Q: What does DD-PBE0 on HSE06 geometries give for a pair made of Ge-site Al and Ge-site Si (Al_Ge–Si_Ge) in alpha-quartz germanium dioxide (space group P3_121) (charge 0, spin 1/2, about C1 symmetry, nucleus: Ge with 4 O at 1.73 to 1.75 Å, 3.72 Å from the atom with the most spin) (remark: HSE06, which gave the structure, may spread the hole too far)?
A: The ⁷³Ge quadrupolar coupling constant is -14.6 MHz and the Voronoi atomic spin population ρ is -0.001 electrons.